compound	symmetry	theory	remark	energy of mixing ΔE_mix (reference states: AgAlO2 and CuAlO2, both in space group I-42d) [meV/atom]
CuAgAl2O4	I-4	BLYP	doubtful: the cell and its end members may not have kept one structure	23.54